Computed values

rev-vdW-DF2 run on Ga2ScAl3B2N8 [Cm] (remark: doubtful: it includes the strain energy of another functional's geometry) finished: ΔE_mix vs. Aem2 GaAl2BN4 and Aem2 GaSc2BN4 = 44.12 meV atom⁻¹